With PET-OMat-S+D3(BJ) (machine-learned potential), we obtain for LiGaSe$_2$ [Cm] an energy relative to the I-42d ordering of 96.64 meV/atom. With r2SCAN, we obtain for CdGeAs2 [Amm2] (remark: doubtful: it includes the strain energy of another functional's geometry) an energy relative to the I-42d ordering of 103.9 meV/atom. With SevenNet-0+D3(BJ) (machine-learned potential), we obtain for CuGaS$_2$ [Pmm2] an energy relative to the I-42d ordering of 1.683 meV/atom. With PBE, we obtain for AgInS2 [P-4m2] (remark: doubtful: it relaxed to a cell whose proportions differ from the given one's by over 8%) an energy relative to the I-42d ordering of 9.941 meV/atom.